Simulation summary

Within r2SCAN, a neutral missing C atom in Ti₃CN₂ in P3̄m1, trigonal (24-atom supercell, referenced to the pure elements) is found to have a formation energy of 1.4 eV.
A neutral missing Ta atom in theta-TaN (36-atom cell, N-rich growth conditions) was studied in PBE, where its formation energy equals 1.1 eV.
Within BLYP+D3(BJ), a neutral missing O atom (site 3 of 5) in In₂GeSiO₇ in Cm, monoclinic (33-atom supercell, referenced to the pure elements) (remark: doubtful: it includes the strain energy of another functional's geometry) is found to have a formation energy of 3.5 eV.
A neutral missing Rh atom in RuRhAl in I4mm, tetragonal (27-atom supercell, referenced to the pure elements) was studied in PBE, where its formation energy equals 1.7 eV.